Simulation summary

Task: estimate the r2SCAN result for La$_{6}$InSe$_{8}$ in Fm-3m.
Answer: electronic density of states near the Fermi level (within about 0.4 eV) 0.400 states/eV per atom, G$_{H}$ 26.22 GPa, Hill Young's modulus E$_{H}$ 68.63 GPa, stiffness matrix element C11 140.6 GPa, stiffness matrix element C12 19.39 GPa and stiffness matrix element C44 13.78 GPa

Q: What does PBEsol give for 9R-BaRuO3 in R-3m (-2% biaxial strain in the (0001) plane)?
A: The electronic density of states near the Fermi level (within about 0.4 eV) is 0.573 states/eV per atom, the total energy per atom referenced to zero strain is 8.646 meV atom⁻¹ and the average in-plane stress (tensile positive) is -5.021 GPa.